{"compound": "an O vacancy with added H near the interface of amorphous Al2O3 on amorphous InGaZnO4", "system": "2.0 Å into the amorphous Al2O3 from interface 2", "method": "DFT (r2SCAN)", "remark": "one site in one model; one charge is only metastable; the passivant doesn't stay bonded at the defect; a nearby site is lower; a lower state of another sort isn't counted; includes a wider rearrangement of the stack; the same calculation in HSE06 missed its lab check", "thermodynamic transition level ε(+3/+2) relative to the valence band maximum of amorphous InGaZnO4 [eV]": 3.21, "thermodynamic transition level ε(+3/+1) relative to the valence band maximum of amorphous InGaZnO4 [eV]": 2.06}
{"compound": "monoclinic HfO2", "space_group": "P21/c", "system": "interstitial O, charge -2, atom: O with 3 Hf at 2.07 to 2.17 Å and 5 O at 2.34 to 2.60 Å, part of the defect", "method": "PBEsol ΔSCF on r²SCAN geometries", "remark": "such values missed their lab check", "O 1s core-level binding energy shift relative to the average over O sites in the perfect crystal [eV]": -1.43}
{"compound": "the gas-phase dissociative ionization e⁻ + B(OH2) → B⁺ + H2O + 2 e⁻", "method": "CCSD(T)//ωB97X-D3(BJ)", "remark": "not checked against measurements; the neutral has a lower form", "thermochemical threshold E_th(0 K) [eV]": 8.36}
{"compound": "the gas-phase reaction cyclo[CH2CH2CH2CH2CHCH] → cyclo[CH2CH2CH2CHCHCH] + H", "method": "rev-vdW-DF2//PBE0-D3(BJ)", "remark": "not checked against measurements", "ΔH_298K of reaction [kJ mol⁻¹]": 338.8}
{"compound": "amorphous SiO2 with a methylated surface, used as a model of SiOCH, having 2.8 Si-CH3 and 1.4 OH per square nanometer", "system": "reaction MoOF4 → MoOF3* + F* (opening one of the surface's Si-O bonds), simulation cell cross-section 1.45 nm²", "method": "optB88-vdW//r²SCAN+rVV10", "remark": "not checked against measurements; one patch of a glass that a learned potential made; the slab may have a lower form", "energy of the adsorbed products relative to the separated reactants [eV]": -0.11}
{"compound": "P substituting for Al at the (101)[010] symmetric tilt grain boundary in θ-CuAl2", "system": "1.08 solute atoms per nm²", "method": "RPBE", "remark": "not checked against measurements; a lower structure of the clean boundary exists", "ΔE_seg, most stable site, referenced to the like site in bulk CuAl2 (negative for binding) [eV]": -0.19}
{"compound": "adsorbate-free Ta(110)", "system": "C atom (in C2H5S; bonded to 2 H, C and S) of reacted EtSH (split into C2H5S (on Ta) and H (on Ta)), adsorbate coverage of 0.81 per nm²", "method": "RPBE ΔSCF on r²SCAN+rVV10 geometries", "remark": "its lab check passed, but had no case like this; other products may be lower", "C 1s core-level binding energy relative to E_F (calibrated against one experimental peak) [eV]": 285.03}
{"compound": "amorphous mixed oxide of indium, gallium and zinc in the atomic proportions 3:1:2", "system": "In atom (with a share of the trapped electrons; neighbours O at 2.07, 2.22 and 2.39 Å; nearest metal Zn at 2.75 Å; 1.7 Å from the defect) at an O vacancy (charge 0; the missing O was bonded to 1 In, 2 Ga and 1 Zn; nearest metals In at 1.7 Å, Ga at 2.0 Å, Zn at 2.1 Å, Ga at 2.2 Å and In at 3.7 Å)", "method": "HSE06 on r²SCAN geometries", "remark": "such values missed their lab check, which had only other elements; a learned potential made the glass; it may ionize in a larger cell", "¹¹⁵In NMR quadrupolar coupling parameter C_Q [MHz]": -451, "η (EFG)": 0.49}
{"compound": "Sc3OsC4", "space_group": "#12", "system": "r2SCAN-optimized geometry with lattice parameters b < c < a", "method": "DFT (r2SCAN)", "⟨v_F⟩ [×10⁵ m/s]": 4.60}
{"compound": "H interstitial in amorphous Ga-Zn-O (Ga:Zn = 1:5)", "system": "realization no. 1 of the 150-atom cell, electron chemical potential at the CBM, atomic reference ½H2", "method": "DD-PBE0", "remark": "a learned potential made the glass; not checked against measurements; includes a lasting rearrangement of the glass", "formation energy of a hydroxyl with two nearby trapped electrons at the most stable site in charge state -1 [eV]": -0.61}
{"compound": "gas-phase dissociation Nb(NMe2)5⁻ → Nb(NMe2)4 + NMe2⁻", "method": "ωB97M-V//ωB97X-D3(BJ)", "remark": "not checked against measurements", "fragmentation energy at 0 K [eV]": 2.15}
{"compound": "interfacial hydrogen interstitial in coincidence-matched CoSi2(111)/3C-SiC(111) with Si termination on both slabs", "system": "area per solute 1.10 nm², supercell with 9:13 surface cells, rotation angle 13.9°, in-plane strains in SiC of 1.5% and 1.5%", "method": "DFT (PBEsol)", "remark": "not checked against measurements; an idealized interface, with no sites tried inside the SiC", "most negative segregation energy from an interstitial site in bulk CoSi2 (negative if segregation is favoured) [eV]": -0.82}
{"compound": "reaction Ru(dmbd)(CO)3(g) + 3 N2H4(g) → Ru(s) + 6 HCN(g) + 3 CO(g) + 8 H2(g)", "system": "dmbd: 2,3-dimethylbutadiene", "method": "RPBE//rev-vdW-DF2", "remark": "this method missed its lab check, putting depositions too far uphill", "ΔE_elec of reaction [eV]": 9.13, "ΔG_rxn (200 °C, each gas at 1 bar) [eV]": -1.78, "ΔG_rxn (300 °C, each gas at 1 bar) [eV]": -3.58, "ΔG_rxn (400 °C, each gas at 1 bar) [eV]": -5.39}
{"compound": "a shorted capacitor of tetragonal (P4mm) PbTiO3 (001) between Pt(001) electrodes", "system": "17 cation planes thick, ending in PbO, fcc Pt strained to fit the film, abrupt single-domain model", "method": "PBEsol with a finer k-mesh on r²SCAN+rVV10 geometries", "remark": "the same calculation in HSE06 missed its lab check", "Φ_n (P pointing away from the interface) [eV]": 1.14, "electron Schottky barrier height with polarization pointing toward the interface [eV]": 0.75, "hole injection barrier at the electrode from which the polarization points away [eV]": 0.56, "hole Schottky barrier height with polarization pointing toward the interface [eV]": 0.95}
{"compound": "InAl3P4", "space_group": "#215", "system": "silver on the aluminum site (Ag_Al), ordered phase of the alloy", "method": "hybrid DFT (HSE06)", "closest silver–phosphorus distance, charge state -2 [Å]": 2.48, "distance of the Ag atom from the lattice site, charge -2 [Å]": 0.01}
{"compound": "AlH(PH3)⁺ + H dissociation pathway of isolated AlH2(PH3)⁺", "method": "ωB97M-V//ωB97X-D3(BJ)", "remark": "not checked against measurements", "fragmentation energy at 0 K [eV]": 3.47}
{"compound": "amorphous In-Ga-Zn oxide (In:Ga:Zn = 5:1:3)", "system": "O vacancy (charge +1; the missing O was bonded to 4 In; nearest metals In at 2.0 Å, In at 2.3 Å, In at 2.4 Å, In at 2.6 Å and In at 3.7 Å)", "method": "DFT (r2SCAN)", "remark": "not checked against measurements; a learned potential made the glass; it may ionize in a larger cell; this form is never the stable one in HSE06", "root-mean-square width of the entire electron spin resonance spectrum arising from indium, gallium and hydrogen hyperfine interactions [mT]": 350.4, "standard deviation of the complete electron paramagnetic resonance line shape from hyperfine coupling to all indium, gallium and hydrogen nuclei but the single largest contributor [mT]": 24.7, "participation ratio P of the spin distribution (~170-atom cell, whole cell = 1)": 0.044}
{"compound": "wurtzite ZnO with Ca on 16.7% of the cation sites", "system": "stress-free, one quasi-random Zn40Ca8O48 cell", "method": "hybrid DFT (HSE06)", "remark": "this method missed its lab check", "calculated energy gap (counting any defect levels) [eV]": 2.94}
{"compound": "gas-phase reaction WCp2H2 + HF → WCpH2F + CpH", "method": "ωB97M(2)//PBE0-D3(BJ)", "remark": "not checked against measurements; the barrier from the reactants' complex may be much higher", "Δ‡H (one step, 298 K, from separated reactants) [kJ mol⁻¹]": 156.5}
{"compound": "LiMgPdSb", "space_group": "#216", "system": "cell and coordinates from the r²SCAN meta-GGA", "method": "r²SCAN + Boltzmann transport with a constant relaxation time", "remark": "this method missed its lab check on Hall coefficients for a constant mean free path; the lattice has imaginary phonons at 295 K in one or more functionals", "weak-field ordinary Hall coefficient at 295 K [×10⁻¹⁰ m³/C]": 35.4}
{"compound": "hydroxylated monoclinic ZrO2(-111), with 4.5 bridging OH per nm²", "system": "Hf(NO3)4 adsorbed, 1.33 nm² cell, gas at 10 Pa", "method": "transition-state theory on r²SCAN+rVV10", "remark": "not checked against measurements; includes a rearrangement of the surface; the adsorbed molecule has a nearly broken bond", "log10(equilibrium coverage) of the molecularly adsorbed species at 250 °C, as a fraction of sites and with reactions neglected": 0.0}
{"compound": "OH-terminated amorphous Al2O3 (7.2 OH nm⁻²)", "system": "reaction [C4H9O3P]H* + HfCl4 → [C4H9O3P]HfCl3* + HCl at a full inhibitor layer of butylphosphonic acid (bound by BuPO3H2 + OH* → PC4H10O3* + H2O; 5.4 per nm²), simulation cell cross-section 1.11 nm²", "method": "ωB97M-V//r²SCAN+rVV10", "remark": "not checked against measurements; a product has no bond to the surface, and might desorb; one patch of a glass that a learned potential made; other bonds change too; the reference layer relaxed to a lower form; the slab has a lower form", "overall reaction energy, separated reactants to separated products [eV]": 0.25}
{"compound": "wurtzite Al0.75Sc0.25N:Be (18.8% of cation sites) with compensating N vacancies (6.25% of N sites)", "system": "stress-free, Al27Sc12Be9N45 SQS supercell, one configuration, monodomain", "method": "DFT-LDA", "remark": "not checked against measurements", "elastic modulus C11 [GPa]": 260, "elastic modulus C12 [GPa]": 137, "elastic modulus C13 [GPa]": 124, "elastic modulus C33 [GPa]": 161, "elastic modulus C44 [GPa]": 99}
{"compound": "otherwise adsorbate-free Si(001)-(2×1)", "system": "reaction Cl* + H* → HCl(g) (recombinative desorption) at the two atoms of one dimer (Ge-Cl and Ge-H), periodic surface cell, 2.36 nm²", "method": "rev-vdW-DF2//r²SCAN+rVV10", "remark": "not checked against measurements", "reaction energy ΔE_r to the isolated products [eV]": 1.66, "reaction energy ΔE before by-product desorption, products adsorbed [eV]": 1.36, "product desorption energy [eV]": 0.30}
{"compound": "amorphous mixed oxide of indium, gallium and zinc in the atomic proportions 2:1:2", "system": "O atom (neighbours Zn at 1.97 Å (which has 4 O), Zn at 2.04 Å (5 O), In at 2.11 Å (5 O), In at 2.18 Å (6 O)), melt-quench model no. 4, without defects", "method": "r²SCAN ΔSCF", "remark": "not checked against measurements; a learned potential made the glass", "O 1s XPS binding energy shift vs. the mean over O atoms in the defect-free film [eV]": 0.15}
{"compound": "gallium arsenide", "space_group": "#216", "system": "interstitial Ni at the Ga core of the 30° Shockley partial, Burgers vector 1/6⟨112⟩, line along ⟨110⟩, glide plane (111), core structure: glide set, with its core atoms paired along the line, one defect per 16.0 Å of line", "method": "DFT (r2SCAN)", "shortest interatomic distance to Ni at the core in charge state 0 [Å]": 2.35, "Löwdin charge on Ni at the dislocation core in charge state 0 [e]": 0.52, "distance r from the core center, most stable site, charge state 0 [Å]": 1.4, "excess Voronoi volume of its most stable site in the clean dislocation core, for charge state 0 [%]": 3.6}
{"compound": "Fe adatom on free-standing DV-graphene with 4 rim C atoms exchanged for N", "method": "r²SCAN+rVV10", "remark": "this method missed its lab check", "depth of the deepest binding site below the free-atom energy (positive if bound) [eV]": 7.45, "adsorption energy at the most stable site relative to bulk Fe, negative if more stable than the bulk [eV]": -2.56, "energy of the most strongly bound site measured from the adatom state on the pristine sheet [eV]": -6.79}
{"compound": "IGZO", "space_group": "#10", "system": "cobalt on the gallium site (Co_Ga), Ga and Zn ordered in rows, charge +1, spin 3/2, about Cs symmetry, nucleus: Ga with 5 O at 1.86 to 2.14 Å, 3.32 Å from the atom with the most spin, mean of 2 alike", "method": "PBEsol on HSE06 geometries", "remark": "the ground state is unsure", "spin-up minus spin-down electron count in the atom's Voronoi cell [electrons]": 0.007}
{"compound": "free-standing (-111) slab of monoclinic (P21/c) Hf0.5Zr0.5O2 with 5 cation layers", "system": "alternating Hf/Zr layers, coverage of 3 NH3 per 44 Å² surface cell on each side", "method": "one-shot HSE06 on r²SCAN+rVV10 orbitals and geometries", "remark": "not checked against measurements; sensitive to the arrangement of H; the k-mesh can miss a band edge", "EA (bulk band edge, higher-vacuum-level surface) [eV]": -0.15, "χ (bulk CBM, lower-E_vac side) [eV]": -0.18}
{"compound": "N on O's site in amorphous In-Ga-Zn oxide (In:Ga:Zn = 1:3:2)", "system": "at an O site originally bonded to Ga at 1.86 Å, Ga at 1.89 Å, In at 2.19 Å, Fermi level at the conduction band minimum, against ½N2 and ½O2", "method": "HISS", "remark": "a learned potential made the glass; not checked against measurements, and a related check on crystals missed; one site in one model; includes a lasting rearrangement of the glass", "ΔE_f (charge +1) [eV]": 6.57}
{"compound": "OH/NH-covered β-Si3N4(0001), with 6.0 OH nm⁻² and 6.0 NH nm⁻²", "system": "reaction O-H* + Ru(dmpd)2 → O-Ru(dmpd)* + Hdmpd (Ru(dmpd)2 = bis(2,4-dimethylpentadienyl)ruthenium), lateral cell area 1.50 nm², under 10 Pa of gas", "method": "transition-state theory on rev-vdW-DF2//r²SCAN+rVV10", "remark": "this method missed its lab check on sticking probabilities; a lower path may exist; the saddle may be that of another motion; the slab has a lower form", "log10 of the site-normalized net reaction rate in s⁻¹ at 150 °C, with competing channels neglected": -5.5, "log10 of the site-normalized net reaction rate in s⁻¹ at 250 °C, with competing channels neglected": -4.1, "log10 of the site-normalized net reaction rate in s⁻¹ at 350 °C, with competing channels neglected": -3.5, "log10 of the site-normalized net reaction rate in s⁻¹ at 450 °C, with competing channels neglected": -3.1}
{"compound": "interstitial oxygen in an m-ZrO2(010) stack contacted on both sides by TiN(001) electrodes, with an O excess of 5.5 nm⁻²", "system": "within the electrode, d = 2.4 Å from interface 1, 9.2×10¹³ cm^-2", "method": "LAK", "remark": "one site in one model; the defect moves or rebonds away from this site; not checked against measurements", "E_f at the electrode's E_F (O2 molecule reference) [eV]": -0.69}